crystal & case & method & remark & result \\
\hline
alpha-cristobalite SiO₂ (101) surface carrying 4.9 × 10¹⁴ single silanols/cm² & band of the torsion of OH bonded to Si (one mode per cell) at the reacting site after the step O-H* + Mo(NMe2)4 → O-Mo(NMe2)3* + HNMe2, 1.6 nm² cell & r2SCAN+rVV10 & such values missed their lab check in r2SCAN+rVV10; the product may have lower forms & harmonic frequency ω 865 1/cm; harmonic wavenumber after deuteration (H → D) 630 1/cm \\
NH₂/H-terminated AlN(101̄0) (one NH₂ on each surface Al, one H on each surface N) & band of the rock of NH2 bonded to Al (the lower in wavenumber of 2 such; 2 modes per cell) at the reacting site after the step N-H* + HfCl4 → N-HfCl3* + HCl, 0.9 nm² cell & HSE06-D3(BJ) & the product may have lower forms; less sure, as it couples to atoms that were held & intensity-weighted harmonic frequency ΣI_iω_i/ΣI_i 697 1/cm \\